Calculated properties

InAlZn$_{2}$ in P4/mmm / BEEF-vdW (remark: doubtful) / average electron speed at the Fermi level: 9.927 10⁵ m/s
AuZn$_{5}$ in P$\bar{6}$2m, -0.5% biaxial strain in the (0001) plane / MACE-MPA-0 (machine-learned potential) / frequency of the lowest Γ-point optical mode (negative values denote imaginary frequencies): 57.66 cm⁻¹
Lu$_{2}$TeS in R3m / r2SCAN / formation energy from the elements: -1.74 eV/atom
MgIn$_{2}$SnO$_{6}$ in P$\bar{3}$m1 / SOGGA11 (remark: doubtful: it includes the strain energy of another functional's geometry) / formation energy from the elements: -1.23 eV/atom